Computed values

formula & space group & method & result \\
\hline
Rb$_{2}$TeBrCl$_{3}$I$_{2}$ & #8 & DFT (r2SCAN) & ⟨d$_{NN}$⟩ for Br 2.721 Å; ⟨d$_{NN}$⟩ for Cl 2.557 Å \\
K$_{2}$TeIBr$_{3}$ & #42 & hybrid DFT (HSE06) & ⟨d$_{NN}$⟩ for Br 2.755 Å \\